Simulation summary

At the GGA-PBEsol level, Se substituting for Te in BaLaTe2 [R-3m] (1 in 14) shows a ΔE_sub of -0.58 eV.

At the HSE06 level, a Cd-for-Sb substitution in Al3Sb3Ti10 [P-62m, No. 189] (1/6 substitution) shows a N(E) within ~0.4 eV of EF of 0.489 states/eV per atom.

At the r²SCAN level, the (010) surface of AgIn5 [Cmmm] (13.1 Å film) shows a vacuum work function of 4.25 eV.

According to HSE06, the neutral Sn self-interstitial in Ga3Pt4SnSr2 [P-4m2, No. 115] (30-atom simulation cell, with respect to the elemental phases) (remark: doubtful: it includes the strain energy of another functional's geometry) has a formation energy of 1.76 eV.

At the GGA-PBEsol level, neutral Mn on the Bi site in Bi2CaMn2 [P-3m1, No. 164] (30-atom supercell) (remark: doubtful: the moment doesn't fit the electron count, so bands are partly filled on this k-mesh) shows a calculated energy separation between the highest filled and lowest empty states of 0.000 eV.

According to r²SCAN, Al2GaHf [F222, No. 22] has a density ρ of 7.480 g/cm3, a ⟨dNN⟩ of 2.754 Å, a mean Ga–neighbor distance (12 nearest neighbors) of 2.882 Å and a mean Al–neighbor distance (12 nearest neighbors) of 2.882 Å.

According to BEEF-vdW, the (100) face of Co2Ni4Pt [Imm2, No. 44] (d_slab = 6.3 Å) (remark: doubtful: it includes the strain energy of another functional's geometry) has an E_surf of 2.16 J m⁻².

At the HSE06 level, the (010) face of BiNbO4 [C2/c, No. 15] (d_slab = 16.8 Å) shows a ⟨dNN⟩ of 1.942 Å, a film thickness (nucleus to nucleus) of 16.00 Å and a minimum atomic pair distance r_min of 1.780 Å.

At the GGA-PBEsol level, a Mn-for-Zn substitution in MgO2Zn [I-42d, No. 122] ((001)-oriented, in-plane biaxial strain of +0.75%, 1 of 8 sites doped) shows a ΔE_sub of 0.48 eV.

According to GGA-PBEsol, half-Heusler HfNiSi has an optical birefringence (extraordinary minus ordinary) of 0.000.

At the LDA level, a S-for-O substitution (site 3 of 6) in BaO8V3 [P21/m, No. 11] (1/32 substitution) shows a cell spin magnetic moment of 4 Bohr magnetons and a largest atomic spin magnetic moment of 0.799 Bohr magnetons.

At the r²SCAN level, the (11-20) surface of InCrO2 [R-3m] (9.0 Å film) shows a ⟨dNN⟩ of 2.010 Å, a film thickness (nucleus to nucleus) of 7.481 Å and a minimum atomic pair distance r_min of 1.873 Å.

At the r2SCAN+SOC level, the (010) face of As2Ca2Cd [Cmc21, No. 36] (d_slab = 16.2 Å) (remark: doubtful: it includes the strain energy of another functional's geometry) shows an E_surf of 0.82 J m⁻².

According to r2SCAN+D3(BJ)+SOC, neutral Au on the Ir site in AuIr2Ti2 [P4/mbm, No. 127] (30-atom simulation cell, with respect to the elemental phases) (remark: doubtful: it includes the strain energy of another functional's geometry) has a formation energy of 0.63 eV.

According to GGA-PBEsol, the neutral H interstitial in NbPt7 [C2/m, No. 12] (32-atom supercell) has a N(E) within ~0.4 eV of EF of 0.774 states/eV per atom.

According to HSE06, the (11-20) face of Pb2SeSnTe2 [P3m1, No. 156] (d_slab = 11.1 Å) has a ⟨dNN⟩ of 2.889 Å, a film thickness (nucleus to nucleus) of 9.130 Å and a minimum atomic pair distance r_min of 2.600 Å.

At the MACE-MPA-0 (machine-learned potential) level, LaYMo2O8 [I-4m2] shows a θD^el of 306.8 K.

According to GGA-PBEsol, the (11-20) face of BaNiSn2 [R-3m, No. 166] (d_slab = 4.3 Å) has a vacuum work function of 3.45 eV.

At the HSE06 level, K3NaCu4S4 [C2/m] shows a formation energy of -0.81 eV atom⁻¹.

At the HSEsol level, La2N3Ru [Immm, No. 71] shows a N(E) within ~0.4 eV of EF of 0.474 states/eV per atom.

At the LDA level, the (100) face of BiLaY [P4/nmm, No. 129] (d_slab = 4.6 Å) shows a N(E) within ~0.2 eV of EF of 1.705 states/eV per atom.

At the HSE06+D3(BJ) level, Bi3Hf4Ni4Sb [Fmm2, No. 42] (remark: doubtful: it includes the strain energy of another functional's geometry) shows a formation energy of -0.41 eV atom⁻¹.

According to HSE06, K2N2O5 [P1, No. 1] has a unit-cell edge length a of 4.595 Å and a lattice parameter b of 5.223 Å.

At the r²SCAN level, Ga6Sr [P4/nbm, No. 125] (remark: doubtful) shows a cell volume per atom of 20.9 Å³ per atom.